First-principles data

* Ca3SiN3 (space group R-3): MACE-MPA-0+D3(BJ) (machine-learned potential) lowest zone-center optical phonon frequency (negative if imaginary) 154.2 cm⁻¹
* Ga2NiBa (space group Cmcm): HSE calculated bandgap 0.0 eV